orthorhombic BiTaO₄(010) on monoclinic SnNb₂O₆(100)
functional: r2SCAN+rVV10 with HSE06 band edges
valence band offset of the film with respect to the substrate: -1.55 eV
conduction band offset of the film with respect to the substrate: 0.179 eV

tetragonal In₂S₃(001) on cubic CdO(100)
functional: r2SCAN+rVV10 with HSE06 band edges
valence band offset of the film with respect to the substrate: 0.397 eV
conduction band offset of the film with respect to the substrate: 1.45 eV

cubic CdSe(110) on tetragonal CdSnAs₂(110)
functional: r2SCAN+rVV10 with HSE06 band edges
valence band offset of the film with respect to the substrate: -0.846 eV
conduction band offset of the film with respect to the substrate: 0.352 eV

tetragonal ZnSb₂O₆(101) on orthorhombic Si₂N₂O(110)
functional: r2SCAN+rVV10 with HSE06 band edges
valence band offset of the film with respect to the substrate: -1.47 eV
conduction band offset of the film with respect to the substrate: -5.30 eV

rhombohedral Al₂O₃(0001) on cubic Rb₂Se(111)
functional: r2SCAN+rVV10 with HSE06 band edges
valence band offset of the film with respect to the substrate: -4.28 eV
conduction band offset of the film with respect to the substrate: 1.29 eV

cubic CaSe(100) on cubic AgSbF₆(100)
functional: r2SCAN+rVV10 with HSE06 band edges
valence band offset of the film with respect to the substrate: 2.97 eV
conduction band offset of the film with respect to the substrate: 2.48 eV

F-43m HoNiSb(110) on Pm-3m SrTiO3(110)
functional: r2SCAN+rVV10 with HSE06 band edges
remark: 4f levels left out
valence band offset of the film with respect to the substrate: 3.15 eV
conduction band offset of the film with respect to the substrate: 0.228 eV

tetragonal MgGeAs₂(001) on orthorhombic Sr₂Nb₂O₇(010)
functional: r2SCAN+rVV10 with HSE06 band edges
valence band offset of the film with respect to the substrate: 3.43 eV
conduction band offset of the film with respect to the substrate: 0.886 eV

cubic ZnSe(100) on rhombohedral LaCuO₂(011̄2)
functional: r2SCAN+rVV10 with HSE06 band edges
valence band offset of the film with respect to the substrate: 1.02 eV
conduction band offset of the film with respect to the substrate: -0.460 eV

trigonal Te(101̄0) on hexagonal YCuO₂(112̄0)
functional: r2SCAN+rVV10 with HSE06 band edges
valence band offset of the film with respect to the substrate: 0.724 eV
conduction band offset of the film with respect to the substrate: -2.79 eV

orthorhombic LaRhO₃(110) on monoclinic YTaO₄(001)
functional: r2SCAN+rVV10 with HSE06 band edges
valence band offset of the film with respect to the substrate: 2.41 eV
conduction band offset of the film with respect to the substrate: -1.08 eV

monoclinic InNbO₄(110) on cubic GeTe(110)
functional: r2SCAN+rVV10 with HSE06 band edges
valence band offset of the film with respect to the substrate: -3.95 eV
conduction band offset of the film with respect to the substrate: 0.639 eV

cubic Rb₂Se(111) on orthorhombic Ta₃N₅(110)
functional: r2SCAN+rVV10 with HSE06 band edges
valence band offset of the film with respect to the substrate: 0.0782 eV
conduction band offset of the film with respect to the substrate: 0.474 eV

tetragonal AgAuF₄(110) on cubic KH(110), coincidence cell 2
functional: r2SCAN+rVV10 with HSE06 band edges
valence band offset of the film with respect to the substrate: -1.43 eV
conduction band offset of the film with respect to the substrate: -3.64 eV

tetragonal Sr₂ZnN₂(110) on orthorhombic TlI(010)
functional: r2SCAN+rVV10 with HSE06 band edges
valence band offset of the film with respect to the substrate: 0.533 eV
conduction band offset of the film with respect to the substrate: -0.0957 eV

rhombohedral CaSnO₃(101̄4) on cubic ScPdSb(110)
functional: r2SCAN+rVV10 with HSE06 band edges
valence band offset of the film with respect to the substrate: -4.29 eV
conduction band offset of the film with respect to the substrate: 0.115 eV

orthorhombic Ag₂BaSnS₄(010) on rhombohedral Ba₂PCl(0001)
functional: r2SCAN+rVV10 with HSE06 band edges
valence band offset of the film with respect to the substrate: -0.662 eV
conduction band offset of the film with respect to the substrate: -1.16 eV

trigonal MgI₂(0001) on orthorhombic BaSiO₃(001)
functional: r2SCAN+rVV10 with HSE06 band edges
valence band offset of the film with respect to the substrate: -0.264 eV
conduction band offset of the film with respect to the substrate: -2.59 eV

Fm-3m AgCl(111) on F-43m GaAs(111)B, fit 3
functional: r2SCAN+rVV10 with HSE06 band edges
valence band offset of the film with respect to the substrate: -1.51 eV
conduction band offset of the film with respect to the substrate: -0.453 eV

hexagonal CdS(112̄0) on tetragonal CuInS₂(101)
functional: r2SCAN+rVV10 with HSE06 band edges
valence band offset of the film with respect to the substrate: -0.900 eV
conduction band offset of the film with respect to the substrate: 0.103 eV
measured: the interface of CdS with CuInS2: valence band offset = 0.6 eV (in size, core-level XPS)

cubic Ge(110) on cubic BP(110)
functional: r2SCAN+rVV10 with HSE06 band edges
valence band offset of the film with respect to the substrate: 0.750 eV
conduction band offset of the film with respect to the substrate: -0.529 eV

cubic Cu₃NbSe₄(100) on cubic BaSnO₃(100)
functional: r2SCAN+rVV10 with HSE06 band edges
valence band offset of the film with respect to the substrate: 1.09 eV
conduction band offset of the film with respect to the substrate: 0.657 eV

orthorhombic Au₂O₃(010) on cubic SrTiO₃(110)
functional: r2SCAN+rVV10 with HSE06 band edges
valence band offset of the film with respect to the substrate: 0.532 eV
conduction band offset of the film with respect to the substrate: -0.303 eV

rhombohedral RbSmS₂(0001) on rhombohedral Al₂O₃(0001)
functional: r2SCAN+rVV10 with HSE06 band edges
remark: 4f levels left out
valence band offset of the film with respect to the substrate: 2.62 eV
conduction band offset of the film with respect to the substrate: -2.49 eV